First-principles data

We ran r2SCAN on monoclinic Na3Ni2O5 (C2/m, #12) and found that its V/N is 10.0 Å^3/atom.
We ran r2SCAN+rVV10 on tetragonal CsPbBr3 and found that its crystal density is 4.87 g/cm³, its E_hull (compound itself excluded from the hull) is 19 meV/atom and its atomization energy per atom is 3.14 eV per atom. Experiment gives CsPbBr3 (orthorhombic, Pnma) a density of 4.87 g/cm³ (300 K).